Computed values

We ran PET-OMAD-S (machine-learned potential) on La4P2SSb (P2/m, no. 10) (remark: without LO-TO splitting) and found that its top zone-centre optical mode is 242 cm^-1.
We ran MACE-MPA-0 (machine-learned potential) on Fe2Rh3Pt2Ni (Pmm2) and found that its bulk modulus B is 215 GPa.
When Al2B3N7Sc2 (Imm2, no. 44) (lattice parameters set to Ga2Al2B3N7 values) is calculated with GGA-PBEsol (remark: doubtful), the hole conductivity effective mass (directional harmonic mean) is 1.442 m_0.
When Li2HfF6 (P-31m) is calculated with PET-OMAD-S (machine-learned potential), the bulk modulus B is 60 GPa.